| compound | system | functional | remark | silicon-chlorine distance in the activated complex (bond being broken) [Å] | ν‡ (magnitude of the imaginary frequency, fixed slab) [1/cm] | net Bader charge of the adsorbate at the transition state [e] | ZPVE correction to the forward barrier height [eV] |
|---|---|---|---|---|---|---|---|
| the reaction SiCl4* → SiCl3* + Cl* on Si-terminated CoSi2(111) precovered with 0.7 iPr-dad per nm² | 1.49 nm² cell, iPr-dad: 1,4-diisopropyl-1,4-diazabutadiene | rev-vdW-DF2 | - | 2.20 | 69 | -0.56 | -0.04 |
| reaction SiCl4* → SiCl3* + Cl* on Si-terminated PtSi(011) (axes b < a < c) precovered with 3.8 CH3 per nm² | periodic surface cell of 1.58 square nanometres | rev-vdW-DF2 | the saddle is mainly another motion than the bond's breaking | 2.09 | 86 | -0.28 | -0.02 |
| SiH<sub>2</sub>Cl<sub>2</sub>* → SiH<sub>2</sub>Cl* + Cl* on the Si-terminated TaSi<sub>2</sub>(10-12) surface with 3.9 N(CH<sub>3</sub>)<sub>2</sub>/nm² preadsorbed | periodic surface cell of 1.53 square nanometres | rev-vdW-DF2 | the layer rearranges into a higher form than its reference, and a lower one may exist; further bonds break past the saddle | 2.44 | 104 | -1.10 | -0.10 |